First-principles data

With DFT (PBEsol), we obtain for NaLiAsPN₄ (I4̄, #82) a cell parameter a of 4.939 Å and a c-axis lattice parameter of 7.142 Å.

Calculations on a Sc dopant on a Hf site in HfSiO₄ (Cmmm, #65) (substitution level 1/4) with DFT (r2SCAN) yield a cell parameter a of 6.322 Å, a b-axis lattice constant of 6.525 Å, a c-axis lattice parameter of 2.929 Å, a doped-site bond distance d_avg, averaged over the 6 nearest neighbours of 2.076 Å and a relative variation of the volume per atom of -0.092 %.